wurtzite Al0.75Sc0.25N with La on 8.33% of the cation sites, (0001) film at 0% biaxial strain, one quasi-random Al32Sc12La4N48 cell, uniform polarization reversal through the layered hexagonal structure; r2SCAN+rVV10; average anion displacement relative to the cations 1.106 Å; average dynamical charge per anion along the switching path -2.98 e
gas-phase silylation reaction SiH(CH3)3 + SiH4 → CH3Si(CH3)2SiH3 + H2; ωB97M-V//ωB97X-D3(BJ) (remark: not checked against measurements); ΔH of reaction at 298 K 21.2 kJ/mol; Gibbs free energy of reaction at 100 °C and 1 bar 26.7 kJ/mol; Gibbs free energy of reaction at 200 °C and 1 bar 27.9 kJ/mol; Gibbs free energy of reaction at 300 °C and 1 bar 28.7 kJ/mol; Gibbs free energy of reaction at 400 °C and 1 bar 29.3 kJ/mol